Formula, Symmetry, Method, Result
Ba3PtIn3Sn2, P-62m, DFT-r2SCAN, Ba 5d projected DOS at the Fermi level (states/eV per Ba atom) 0.44; Pt 5d projected DOS at the Fermi level (states/eV per Pt atom) 0.32; In 5s projected DOS at the Fermi level (states/eV per In atom) 0.12; In 5p projected DOS at the Fermi level (states/eV per In atom) 0.54; Sn 5s projected DOS at the Fermi level (states/eV per Sn atom) 0.031; Sn 5p projected DOS at the Fermi level (states/eV per Sn atom) 0.52
Y2Pd4AlSn3, "P-4m2, #115", DFT-r2SCAN, Y 4d projected DOS at the Fermi level (states/eV per Y atom) 0.79; Pd 4d projected DOS at the Fermi level (states/eV per Pd atom) 0.25; Al 3p projected DOS at the Fermi level (states/eV per Al atom) 0.36; Sn 5s projected DOS at the Fermi level (states/eV per Sn atom) 0.029; Sn 5p projected DOS at the Fermi level (states/eV per Sn atom) 0.43
Cr7C3, "Pnma, #62", DFT-r2SCAN, Cr 3d projected DOS at the Fermi level (states/eV per Cr atom) 0.88; C 2p projected DOS at the Fermi level (states/eV per C atom) 0.081
LiCe2In3, "P6_3/mmc, #194", DFT-r2SCAN, Ce 5d projected DOS at the Fermi level (states/eV per Ce atom) 0.73; Ce 4f projected DOS at the Fermi level (states/eV per Ce atom) 0.51; In 5s projected DOS at the Fermi level (states/eV per In atom) 0.032; In 5p projected DOS at the Fermi level (states/eV per In atom) 0.34
NiSbS, "P2_13, #198", DFT-r2SCAN, Ni 3d projected DOS at the Fermi level (states/eV per Ni atom) 0.65; Sb 5s projected DOS at the Fermi level (states/eV per Sb atom) 0.084; Sb 5p projected DOS at the Fermi level (states/eV per Sb atom) 0.16; S 3p projected DOS at the Fermi level (states/eV per S atom) 0.26
MgZr2In3, "Cmmm, #65", DFT-r2SCAN, Zr 4d projected DOS at the Fermi level (states/eV per Zr atom) 0.79; In 5s projected DOS at the Fermi level (states/eV per In atom) 0.016; In 5p projected DOS at the Fermi level (states/eV per In atom) 0.19
BaAl2Ge2, "Pnma, #62", DFT-r2SCAN, Ba 5d projected DOS at the Fermi level (states/eV per Ba atom) 0.046; Al 3p projected DOS at the Fermi level (states/eV per Al atom) 0.016; Ge 4s projected DOS at the Fermi level (states/eV per Ge atom) 0.003; Ge 4p projected DOS at the Fermi level (states/eV per Ge atom) 0.072
TlBa5I5, "C2/m, #12", r2SCAN+rVV10, Tl 6s projected DOS at the Fermi level (states/eV per Tl atom) 0.002; Tl 6p projected DOS at the Fermi level (states/eV per Tl atom) 0.76; Ba 5d projected DOS at the Fermi level (states/eV per Ba atom) 0.25; I 5p projected DOS at the Fermi level (states/eV per I atom) 0.013
Sc6P2TeSe3, "C2/m, #12", DFT-r2SCAN, Sc 3d projected DOS at the Fermi level (states/eV per Sc atom) 0.62; P 3p projected DOS at the Fermi level (states/eV per P atom) 0.024; Te 5s projected DOS at the Fermi level (states/eV per Te atom) 0.003; Te 5p projected DOS at the Fermi level (states/eV per Te atom) 0.048; Se 4p projected DOS at the Fermi level (states/eV per Se atom) 0.040
TmNiAl4, Cmcm, DFT-r2SCAN, Tm 5d projected DOS at the Fermi level (states/eV per Tm atom) 0.49; Ni 3d projected DOS at the Fermi level (states/eV per Ni atom) 0.25; Al 3p projected DOS at the Fermi level (states/eV per Al atom) 0.20
Ti5Ta5Ge6, "Amm2, #38", DFT-r2SCAN, Ti 3d projected DOS at the Fermi level (states/eV per Ti atom) 1.05; Ta 5d projected DOS at the Fermi level (states/eV per Ta atom) 0.82; Ge 4s projected DOS at the Fermi level (states/eV per Ge atom) 0.020; Ge 4p projected DOS at the Fermi level (states/eV per Ge atom) 0.098
Y2Si3, "Imm2, #44", DFT-r2SCAN, Y 4d projected DOS at the Fermi level (states/eV per Y atom) 0.33; Si 3p projected DOS at the Fermi level (states/eV per Si atom) 0.16